First-principles data

Q: What does GGA-PBEsol give for a (010) slab of monoclinic Sr$_{2}$ZnAl$_{3}$ in Cm (11.7 Å slab)?
A: The density of states within about 0.2 eV of the Fermi level is 0.618 states/eV per atom.

Q: What does r2SCAN meta-GGA give for monoclinic Zr$_{6}$FeZn in C2/m?
A: The lattice constant a is 6.471 Å, the lattice constant b is 6.471 Å and the lattice constant c is 8.447 Å.

Task: estimate the MACE-MPA-0+D3(BJ) (machine-learned potential) result for a (110) slab of cubic MgTiIrGa in F-43m (15.3 Å slab).
Answer: surface energy 2.08 J/m²

Q: What does r2SCAN meta-GGA give for a (010) slab of orthorhombic MgCdHg$_{3}$Te$_{5}$ in Imm2 (9.2 Å slab)?
A: The electron affinity is 4.15 eV.

Q: What does r2SCAN meta-GGA give for a neutral missing Se atom (v$_{Se}$) (site 6 of 6) in a sheet of PdCo$_{2}$Ta$_{4}$Se$_{12}$ (pure-element reservoirs, 38-atom supercell) (remark: doubtful: it includes the strain energy of another functional's geometry)?
A: The formation energy is 2.42 eV.

Q: What does HSE06 hybrid DFT give for Cd-site Hg (Hg$_{Cd}$) in orthorhombic Cd$_{2}$Zn$_{2}$SSe$_{3}$ in Amm2 (1 in every 8 substituted)?
A: The calculated widest gap near the Fermi level is 1.700 eV and the calculated gap between filled and empty levels is 1.700 eV.

Q: What does GGA-PBEsol give for a (10-10) slab of rhombohedral CaIr$_{2}$RhAl$_{4}$ in R-3m (3.6 Å slab) (remark: doubtful)?
A: The density of states within about 0.2 eV of the Fermi level is 0.440 states/eV per atom.

Q: What does GGA-PBEsol give for a (001) slab of tetragonal Ni$_{4}$Al in I4/m (5.3 Å slab)?
A: The work function is 4.94 eV.

Task: estimate the r²SCAN+D4 result for orthorhombic BaLaNO in Pmc2$_{1}$ (remark: doubtful: it relaxed to a cell whose proportions differ from the given one's by over 8%).
Answer: static dielectric constant 15.1

Task: estimate the HSE06 hybrid DFT result for tetragonal Ca$_{6}$SnSiO$_{2}$ in P4/mmm (remark: doubtful: it includes the strain energy of another functional's geometry).
Answer: energy of mixing from Ca3SnO and Ca3SiO in the Pm-3m structure 3.296 meV/atom

Q: What does HSE06 hybrid DFT give for triclinic InSbS$_{3}$Se in P1?
A: The volume is 30.8 Å³ per atom.

Task: estimate the HSE06 hybrid DFT result for O-site P (P$_{O}$) (site 3 of 3) in monoclinic WAlO$_{4}$ in C2/m (1 in every 24 substituted).
Answer: calculated widest gap near the Fermi level 1.100 eV, calculated gap between filled and empty levels 1.100 eV, net spin moment of the cell 1 μB and largest spin moment on one atom 0.460 μB

Q: What does r2SCAN meta-GGA give for a (100) film of ScZrIn (about 8 Å thick, with Pb for the outermost In) (remark: doubtful)?
A: The density of states within about 0.2 eV of the Fermi level is 0.966 states/eV per atom.

Task: estimate the r2SCAN meta-GGA result for Sb-site Ge (Ge$_{Sb}$) (5-fold site) in a sheet of InSb$_{2}$S$_{4}$F (1 in every 8 substituted) (remark: doubtful).
Answer: calculated widest gap near the Fermi level 0.859 eV

Task: estimate the WC result for a (010) slab of monoclinic Ga$_{3}$Al$_{2}$PAs$_{4}$ in Cm (4.0 Å slab).
Answer: electron affinity 3.55 eV

Task: estimate the GGA-PBEsol result for a (0001) slab of rhombohedral CoNi$_{2}$Al$_{2}$ in R-3m (9.7 Å slab).
Answer: magnetic moment 0.07 μB per atom

Task: estimate the r2SCAN meta-GGA result for tetragonal Au$_{4}$Al$_{3}$ in I4/mmm.
Answer: calculated band gap 0.00 eV

Q: What does HSE06 hybrid DFT give for tetragonal Cd$_{2}$Zn$_{3}$Se$_{5}$ in I-4m2?
A: The volume is 25.4 Å³ per atom.

Q: What does r²SCAN+rVV10 give for a neutral sodium vacancy (site 2 of 2) in Na2ScCrSe4 in P2/m, no. 10 (periodic cell with 32 atoms) (remark: doubtful: the moment doesn't fit the electron count, so bands are partly filled on this k-mesh)?
A: The net spin moment of the cell is 11.44 μB and the largest spin moment on one atom is 3.069 μB.

Task: estimate the GGA-PBEsol result for monoclinic Zr$_{4}$Ta$_{2}$Si$_{5}$ in C2/m.
Answer: formation energy -0.42 eV per atom

Task: estimate the OFR2 result for MoAlN2 in P3m1.
Answer: density of states within about 0.2 eV of the Fermi level 0.750 states/eV per atom and mean Fermi velocity 2.304 10⁵ m/s

Q: What does DFT-LDA give for a neutral missing Hg atom (v$_{Hg}$) (site 4 of 5) in trigonal Hg$_{5}$ZnTe$_{6}$ in P3m1 (pure-element reservoirs, 48-atom supercell) (remark: doubtful: it includes the strain energy of another functional's geometry)?
A: The formation energy is 1.66 eV.

Task: estimate the GGA-PBEsol result for a neutral Hg interstitial in AgHgF6 in P-1 (32-atom cell) (remark: doubtful: the average over energy may be far from the value at the Fermi level itself, and can even change the other way).
Answer: density of states within about 0.4 eV of the Fermi level 0.240 states/eV per atom

Task: estimate the HSE12s result for NiAs-type ScTe.
Answer: density of states within about 0.4 eV of the Fermi level 0.540 states/eV per atom